Computed values

When Cl substituting for Cu at the coincidence interface of Al-terminated θ-CuAl2(001) with TiN(001) (A = 0.72 nm² per solute, coincidence lattice of 1:4 surface meshes, azimuthal rotation 0°, TiN strained by 0.3% and 0.3%) is calculated with r2SCAN meta-GGA (remark: not checked against measurements; an idealized interface, with no sites tried inside the TiN), the energy to move a solute from a substitutional site in bulk CuAl<sub>2</sub> to the CuAl<sub>2</sub> fracture surface (negative if bound) is -3.15 eV.